Cd2 Mg2 Se3 Te1 (P3m1, no. 156) was studied in DFT-r2SCAN, where its volume equals 29.3 A^3/atom.
Within DFT-PBE, SnGeSiS6 (Cc) is found to have a directionally averaged hole effective mass (harmonic mean) of 1.357 mₑ.
Within DFT-PBE, cubic SrHfO3 (Pm-3m) (remark: without LO-TO splitting) is found to have a highest phonon wavenumber at q = 0 (without LO–TO splitting) of 567 cm⁻¹.
Co2 O6 Sr1 Zr1 (P4/mmm, no. 123) (at 3 GPa) was studied in optB88-vdW, where its volume equals 10.2 A^3/atom.
Ca2 Mg1 Mo1 O6 (I4/m, no. 87) was studied in TPSS, where its theoretical minimum vertical band gap equals 2.409 eV.
Within PET-OMat-S (machine-learned potential), Ca1 F2 I2 Mn1 (R-3m, no. 166) is found to have an elastic constant C11 of 14.28 GPa, an elastic constant C12 of 5.23 GPa, an elastic constant C13 of 6.80 GPa, an elastic constant C33 of 22.03 GPa and an elastic constant C44 of -31.92 GPa.
ScY2N3 (P-3m1) was studied in DFT-PBEsol, where its theoretical Eg equals 0.00 eV.
N1 V1 (P63mc, no. 186) was studied in DFT-PBE, where its density of states at the Fermi level equals 0.487 states/eV per atom and its Fermi velocity averaged over the Fermi surface equals 2.230 10⁵ m/s.